Calculations on K2ZnSiO4 (Pca21) with r²SCAN yield an elastic constant C11 of 117 GPa, an elastic constant C12 of 27.2 GPa, an elastic constant C13 of 61.1 GPa, an elastic constant C22 of 112 GPa, an elastic constant C23 of 59.9 GPa and an elastic constant C33 of 105 GPa. With r²SCAN shifted to the HSE06 gap, we obtain for SiO2 (silicon(IV) oxide) (R-3) a threshold energy for direct absorption of 1 per micrometer of 9.11 eV, a calculated onset–gap separation (E_onset − E_gap) of 1.67 eV, a threshold energy for direct absorption of 10 per micrometer of 9.58 eV, an α at 589 nm (direct transitions only) of 0.00 per μm and an ideal PCE at 0.5 μm absorber thickness (direct transitions only) of 0.0 %.